Compound	Space group	Functional	Electronic band gap at the r2SCAN level without SOC [eV]
tetragonal PbHg₄F₁₀	I4/m	r²SCAN	2.01
Li3CuTe2	Ibam	r²SCAN	2.25
Pb3(XeF2)11(PF6)6	C2/m	r²SCAN	3.37
tetragonal NaGaTe₂	I4/mcm	r²SCAN	0.49
witherite (barium carbonate)	Pnma	r²SCAN	5.00
SiS2	I212121	r²SCAN	2.84
K2CdGeBr6	R3	r²SCAN	2.02
C10H10N2O2	P21/c	r²SCAN	1.96
monoclinic C₁₁H₁₂N₆O₃	Cc	r²SCAN	3.40
monoclinic Sr₂CuReO₆	C2/m	r²SCAN	0.29
trigonal CdPtF₆	P-31c	r²SCAN	2.78
Cs4ThO4	C2/m	r²SCAN	2.43